We ran r2SCAN+rVV10 on the etch step H2O2(g) → H2O (near the surface, with no covalent bond to it) + O (on its neighbour Si and the site's own Si), with the surface's Si-Si (the named bond) parted (the first reaction of H2O2 near the Si-Si back bond of (*Si)2Si(OH)2; once the site has reacted with 1 H2O) on Si(111), with one H on each top Si atom (1.15 nm² cell) and found that its O–O distance at the saddle point, bond broken by the reaction is 1.61 Å and its lower bound on the barrier's imaginary frequency along the reaction coordinate at the transition state is 358 cm^-1.